an orthorhombic ordered Ga$_{0.5}$Al$_{0.5}$P(010) slab (#26) (t$_{film}$ = 13.3 Å) was studied in PET-OMat-S (machine-learned potential), where its surface energy γ equals 0.80 J/m².
Within LDA, Si4Ge3C (P-43m) is found to have a mean density of states in a window of roughly ±0.4 eV centred on E$_F$ of 0.099 states/eV per atom and a mixing enthalpy with respect to F$\bar{4}$3m SiGe and F$\bar{4}$3m SiC of 260.0 meV per atom.
A $\mathrm{Au_{Pt}}$ center in trigonal Cs$_2$PtC$_2$ (#164) (1 out of 6) was studied in SevenNet-0 (machine-learned potential), where its energy of substitution equals 0.25 eV.
rhombohedral ordered Ga$_{0.5}$Al$_{0.5}$P$_{0.5}$Sb$_{0.5}$ (#160) was studied in SevenNet-l3i5 (machine-learned potential), where its volume per atom equals 25.4 Å³ per atom.
A two-dimensional crystal of GeTe (germanium telluride) was studied in PBE, where its IP equals 4.23 eV.
Within CHGNet 0.3.0 (machine-learned potential), the (0001) surface of alpha-quartz SiO2 (P3221) (9.1 Å film) is found to have a surface energy γ of 2.17 J/m². When SiO2 (quartz, P3121) is measured, the mean surface energy is 0.78 J/m² (powder).
Within r2SCAN, a $\mathrm{Ga_{In}}$ center (site 3 of 3) in orthorhombic In$_3$Al$_3$AsSb$_5$ (#25) (1 out of 6) is found to have an a of 4.413 angstrom, a b lattice parameter of 4.422 angstrom, a cell length c of 18.73 angstrom, a ⟨d⟩ from the doped site to its 4 NNs of 2.597 angstrom and a volumetric strain based on volume per atom of -1.658 %.
Within r2SCAN, a rhombohedral ordered PbS$_{0.75}$Se$_{0.25}$(10$\bar{1}$0) slab (#166) (t$_{film}$ = 3.6 Å) (remark: doubtful: it includes the strain energy of another functional's geometry) is found to have a surface energy γ of 0.47 J/m².
Within r2SCAN, a C49 hafnium disilicide(001) slab (#63) (t$_{film}$ = 3.6 Å) (remark: doubtful: it includes the strain energy of another functional's geometry) is found to have a surface energy γ of 1.69 J/m².
Within PBEsol, PdPtSiGe (Pmc21) is found to have a calculated density of 10.87 g/cm³, a nearest-neighbor distance averaged over all atoms of 2.456 angstrom, an a of 3.601 angstrom, a b lattice parameter of 6.079 angstrom, a cell length c of 5.616 angstrom and a Ge–neighbour distance averaged over the 6 closest atoms of 2.545 angstrom.
trigonal Ta$_2$NbVN$_4$ (#156) was studied in PET-MAD-S 1.6 (machine-learned potential), where its C44 equals 165.1 GPa.
Mn3Fe4 (R-3m) was studied in MEAM (force field), where its G$_H$ equals 74.43 GPa, its Hill-averaged Young's modulus equals 191.6 GPa, its C11 equals 267.8 GPa, its C12 equals 95.31 GPa, its C13 equals 84.27 GPa and its C33 equals 288.0 GPa.
Within r2SCAN, a neutral $\mathrm{V_{Y}}$ center (14-fold site) in tetragonal Y$_3$Au$_2$ (#127) (30-atom supercell, Au-rich conditions) (remark: doubtful: it includes the strain energy of another functional's geometry) is found to have a defect formation energy of 0.13 eV.
Within PBE0@PBE, a sheet of BiTeI (P63mc) (2 layers) is found to have a calculated smallest direct gap of 2.497 eV. As measured, bulk BiTeI (P-3m1) has a band gap of 0.38 eV.
Within PBEsol, ZnAg3 (P63/mmc) is found to have a mean density of states in a window of roughly ±0.2 eV centred on E$_F$ of 0.254 states/eV per atom.
Within PBEsol, L12-ordered Fe$_3$Pt is found to have a mean density of states in a window of roughly ±0.4 eV centred on E$_F$ of 1.109 states/eV per atom, a spin polarisation near the Fermi level of -40.74 % and a maximum local spin moment of 2.688 Bohr magnetons. In the lab, it shows an ordered moment of 2.7 μB (ordered fcc, for Fe).